First-principles data

formula, space group, case, theory, remark, result
HfO4Sr2, #138, -, HSE06, -, computed energy gap 5.4 eV
GaAl(BO3)2, R-3, (2-1-16) surface, r2SCAN, -, E_surf 1.3 J/m^2
MoS8W3, #187, -, DD-RSH-CAM with spin-orbit coupling, -, computed excess of the smallest direct bandgap over the fundamental bandgap at the DD-RSH-CAM level 0.34 eV
Ag2AsCuSe4, #82, (213) slab, r2SCAN+rVV10, -, E_surf 0.5 J/m^2
B4S7Zn, #5, -, r2SCAN, -, shear modulus of elasticity 63 GPa; Young's modulus 153 GPa
CuLaO3, #64, NSP calculation, r2SCAN+U, -, computed E_g (direct) 0.97 eV
B5CTm2, #26, -, PBEsol, -, volume 10 Å^3/atom
B2CrTa, #38, -, PBEsol, -, shear modulus of elasticity 200 GPa; Young's modulus 491 GPa
CuIn5Te8, #119, -, r2SCAN+rVV10, -, B_0 33 GPa
VO2F, Cc, -, r2SCAN, -, B_0 30 GPa
Ag2MgO2, #92, temperature: 300, "Boltzmann equation in PET-MAD, on a structure that the potential relaxed and DFT didn't", -, "average κ_L at 300 K (MLIP, BTE) 3.70 W/mK; lattice thermal conductivity along the most conductive direction at 300 K from the Boltzmann transport equation with a machine-learned potential 4.18 W/mK; phonon thermal conductivity κ_ph in the direction where it is lowest, from the Boltzmann equation with an ML potential at 300 K 3.46 W/mK; highest-to-lowest directional ratio of lattice thermal conductivity κ_l at 300 K obtained by solving the BTE with a machine learning potential (MLP) 1.21; κ_L,avg (300 K, isotopically pure, BTE, MLIP) 3.76 W/mK; MLIP-BTE average phonon linewidth normalized by frequency at 300 K 1.30 %"
O7TiV2, #1, -, r2SCAN+U, without LO-TO splitting, highest phonon wavenumber at q = 0 (without LO–TO splitting) 1073 1/cm
Ga2OSr8, #12, -, r2SCAN+rVV10, -, formation energy -0.6 eV atom⁻¹
Cu2O11Ta4, #15, (10-1) slab, r2SCAN+U, -, E_surf 1.2 J/m^2
BeCaO4Si, #9, -, r2SCAN, -, shear modulus of elasticity 71 GPa; Young's modulus 174 GPa
Al2Ga3La2NdO12, #142, -, HSE06, 4f levels left out, computed energy gap 5.1 eV